First-principles data

crystal, space group, system, functional, remark, result
rhombohedral Ba4 O6 Pt1, "R-3c, no. 167", holes, HSE06 + SOC, -, highest power factor over relaxation time (300 K) 4.2 ×10¹⁰ W/(m K² s); highest power factor over relaxation time (600 K) 6.2 ×10¹⁰ W/(m K² s); highest power factor over relaxation time (900 K) 7.4 ×10¹⁰ W/(m K² s)
Ba9Ge4O, I4/m, electrons, HSE06 + SOC, -, highest power factor over relaxation time (300 K) 5.2 ×10¹⁰ W/(m K² s); highest power factor over relaxation time (600 K) 15 ×10¹⁰ W/(m K² s); highest power factor over relaxation time (900 K) 22 ×10¹⁰ W/(m K² s)
monoclinic C4 Os1 Sc3, "C2/m, no. 12", holes, r²SCAN + SOC, "The undoped crystal's own electrons and holes change the coefficient by 10 μV/K or more up to 10²¹ per cm³ at 300 K, up to 10²¹ at 600 K and up to 10²¹ at 900 K, and the second set's often at heavier doping and lower temperature too. Those values hang on the overlap, and on giving electrons and holes the same relaxation time. r2SCAN can close a real gap. HSE06 gives these bands no gap", highest power factor over relaxation time (300 K) 3.2 ×10¹⁰ W/(m K² s); highest power factor over relaxation time (600 K) 7.2 ×10¹⁰ W/(m K² s); highest power factor over relaxation time (900 K) 7.7 ×10¹⁰ W/(m K² s)
orthorhombic zinc nitride fluoride, "Pna2_1, no. 33", holes, HSE06 + SOC, -, highest power factor over relaxation time (300 K) 14 ×10¹⁰ W/(m K² s); highest power factor over relaxation time (600 K) 29 ×10¹⁰ W/(m K² s); highest power factor over relaxation time (900 K) 36 ×10¹⁰ W/(m K² s)
orthorhombic F2 Ge1 O1, "Pnna, no. 52", electrons, HSE06 + SOC, -, highest power factor over relaxation time (300 K) 3.2 ×10¹⁰ W/(m K² s); highest power factor over relaxation time (600 K) 9.2 ×10¹⁰ W/(m K² s); highest power factor over relaxation time (900 K) 16 ×10¹⁰ W/(m K² s)
triclinic C3H12NNaO8P2, "P-1, no. 2", electrons, r²SCAN + SOC, -, highest power factor over relaxation time (300 K) 5.4 ×10¹⁰ W/(m K² s); highest power factor over relaxation time (600 K) 11 ×10¹⁰ W/(m K² s); highest power factor over relaxation time (900 K) 14 ×10¹⁰ W/(m K² s)
orthorhombic Ba1 O3 Sn2, "Imma, no. 74", holes, r²SCAN + SOC, "The undoped crystal's own electrons and holes change the coefficient by 10 μV/K or more up to 10¹⁸ per cm³ at 900 K, and the second set's often at heavier doping and lower temperature too. Those values hang on the gap, and on giving electrons and holes the same relaxation time. r2SCAN usually makes a gap too narrow. HSE06 gives these bands a gap of 1.28 eV", highest power factor over relaxation time (300 K) 8.3 ×10¹⁰ W/(m K² s); highest power factor over relaxation time (600 K) 21 ×10¹⁰ W/(m K² s); highest power factor over relaxation time (900 K) 32 ×10¹⁰ W/(m K² s)
monoclinic Ba4 O1 Sn2, "P2_1/m, no. 11", electrons, r²SCAN + SOC, "The undoped crystal's own electrons and holes change the coefficient by 10 μV/K or more up to 10²⁰ per cm³ at 300 K, up to 10²⁰ at 600 K and up to 10²¹ at 900 K, and the second set's often at heavier doping and lower temperature too. Those values hang on the overlap, and on giving electrons and holes the same relaxation time. r2SCAN can close a real gap. HSE06 gives these bands no gap", highest power factor over relaxation time (300 K) 8.5 ×10¹⁰ W/(m K² s); highest power factor over relaxation time (600 K) 14 ×10¹⁰ W/(m K² s); highest power factor over relaxation time (900 K) 15 ×10¹⁰ W/(m K² s)
tetragonal Ca3 Mg1 Se4, "P4/mmm, no. 123", holes, HSE06 + SOC, -, highest power factor over relaxation time (300 K) 5.3 ×10¹⁰ W/(m K² s); highest power factor over relaxation time (600 K) 12 ×10¹⁰ W/(m K² s); highest power factor over relaxation time (900 K) 19 ×10¹⁰ W/(m K² s)
monoclinic ordered In0.5Al0.5S, "C2/c, no. 15", electrons, HSE06 + SOC, -, "highest power factor over relaxation time (with a coefficient of at least 100 microvolt per K, 600 K) 9.2 ×10¹⁰ W/(m K² s); highest power factor over relaxation time (with a coefficient of at least 100 microvolt per K, 900 K) 19 ×10¹⁰ W/(m K² s)"
rock-salt lanthanum phosphide, "Fm-3m, no. 225", holes, r²SCAN + SOC, "The undoped crystal's own electrons and holes change the coefficient by 10 μV/K or more up to 10¹⁹ per cm³ at 300 K, up to 10²⁰ at 600 K and up to 10²⁰ at 900 K, and the second set's often at heavier doping and lower temperature too. Those values, of which some even have their sign reversed, hang on the gap, and on giving electrons and holes the same relaxation time. r2SCAN usually makes a gap too narrow. HSE06 gives these bands a gap of 0.07 eV", "highest power factor over relaxation time (with a coefficient of at least 100 microvolt per K, 300 K) 12 ×10¹⁰ W/(m K² s)"
triclinic C16H14CdN6S4, "P-1, no. 2", electrons, HSE06 + SOC, "The electrons are so heavy that they may hop rather than move in bands, which the calculation assumes", highest power factor over relaxation time (300 K) 3.6 ×10¹⁰ W/(m K² s); highest power factor over relaxation time (600 K) 2.3 ×10¹⁰ W/(m K² s); highest power factor over relaxation time (900 K) 1.7 ×10¹⁰ W/(m K² s)